DFT results

| compound | system | method | remark | surface reaction barrier starting from the adsorbed state [eV] |
|---|---|---|---|---|
| amorphous SiO2 with 4.1×10¹⁴ OH/cm² | reaction OH* + phenol → OPh* + H2O, 1.45 nm² cell | HSE06-D3(BJ)//r2SCAN+rVV10 | r2SCAN+rVV10 missed its lab check on barriers; one patch of a glass that a learned potential made; the adsorbed and transition states count from slightly different forms of the surface; the slab has a lower form | 1.58 |